Computed values

Compound  Symmetry  Functional  Remark  Formation energy referenced to the Ibam phases of Rb2GeAs2 and K2GeAs2 [meV per atom]
KRbGeAs2  Ima2, no. 46  rSCAN  doubtful: it includes the strain energy of another functional's geometry  3.383
KRb3Ge2As4  Cm  AM05  doubtful: it includes the strain energy of another functional's geometry  2.030